Calculated properties

| compound | symmetry | system | method | remark | result |
|---|---|---|---|---|---|
| beta-Ga2O3 | - | Zn_Ga–Mg_Ga, in its lowest form at each charge | DD-r2SCAN | the supercell may bias an open shell's anisotropy; not checked against measurements | lowest principal value of the defect elastic dipole, q = -1, Fermi energy at the valence-band maximum (expansion positive) 6.0 eV; intermediate principal value of the elastic dipole tensor (positive = expansive) for charge state -1, Fermi level at the VBM 8.5 eV; largest elastic dipole eigenvalue at charge -1, Fermi energy at the valence-band maximum (positive if the lattice expands) 9.5 eV |
| HfO2 | Pca2_1 | Sr_Hf–C_O, in its lowest form at each charge | DFT (r2SCAN) | the supercell may bias an open shell's anisotropy; not checked against measurements | lowest principal value of the defect elastic dipole, q = +1, Fermi energy at the valence-band maximum (expansion positive) 16.0 eV; intermediate principal value of the elastic dipole tensor (positive = expansive) for charge state +1, Fermi level at the VBM 20.0 eV; largest elastic dipole eigenvalue at charge +1, Fermi energy at the valence-band maximum (positive if the lattice expands) 29.0 eV |
| bixbyite Y2O3 | - | Zr_Y–Zr_Y, in its lowest form at each charge | DFT (r2SCAN) | not checked against measurements | P_min (q = 0), lowest principal value of the elastic dipole tensor P_ij (P > 0 for expansion) -12.5 eV; P_2 (q = 0), elastic dipole tensor eigenvalue with P_1 ≤ P_2 ≤ P_3 (positive for expansion) -7.7 eV; largest principal value of the elastic dipole tensor in charge state 0 (positive for lattice expansion) -6.1 eV |
| GaN | - | Ga_i–B_Ga, in its lowest form at each charge | DFT (r2SCAN) | not checked against measurements | lowest principal value of the defect elastic dipole, q = +1, Fermi energy at the valence-band maximum (expansion positive) 11.4 eV; intermediate principal value of the elastic dipole tensor (positive = expansive) for charge state +1, Fermi level at the VBM 15.7 eV; largest elastic dipole eigenvalue at charge +1, Fermi energy at the valence-band maximum (positive if the lattice expands) 25.6 eV |
| α-Al2O3 | R-3c | F on O's site next to Zn on Al's site, in its lowest form at each charge | DD-r2SCAN | not checked against measurements | P_min (q = 0), lowest principal value of the elastic dipole tensor P_ij (P > 0 for expansion) 7.3 eV; P_2 (q = 0), elastic dipole tensor eigenvalue with P_1 ≤ P_2 ≤ P_3 (positive for expansion) 10.3 eV; largest principal value of the elastic dipole tensor in charge state 0 (positive for lattice expansion) 12.0 eV |
| monoclinic ZrO2 | P21/c | N on O's site next to Sr on Zr's site, in its lowest form at each charge | DFT (r2SCAN) | the supercell may bias an open shell's anisotropy; not checked against measurements | lowest principal value of the defect elastic dipole, q = +2, Fermi energy at the valence-band maximum (expansion positive) 14.0 eV; intermediate principal value of the elastic dipole tensor (positive = expansive) for charge state +2, Fermi level at the VBM 17.1 eV; largest elastic dipole eigenvalue at charge +2, Fermi energy at the valence-band maximum (positive if the lattice expands) 25.9 eV |
| 4H-SiC | - | O_i–Mg_Si, in its lowest form at each charge | DFT (r2SCAN) | not checked against measurements | lowest principal value of the defect elastic dipole, q = -2, Fermi energy at the valence-band maximum (expansion positive) 14.7 eV; intermediate principal value of the elastic dipole tensor (positive = expansive) for charge state -2, Fermi level at the VBM 23.7 eV; largest elastic dipole eigenvalue at charge -2, Fermi energy at the valence-band maximum (positive if the lattice expands) 35.7 eV |
| GaAs | - | B_Ga–As_Ga, in its lowest form at each charge | DFT (r2SCAN) | - | P_min (q = 0), lowest principal value of the elastic dipole tensor P_ij (P > 0 for expansion) -9.5 eV; P_2 (q = 0), elastic dipole tensor eigenvalue with P_1 ≤ P_2 ≤ P_3 (positive for expansion) -7.5 eV; largest principal value of the elastic dipole tensor in charge state 0 (positive for lattice expansion) 1.7 eV |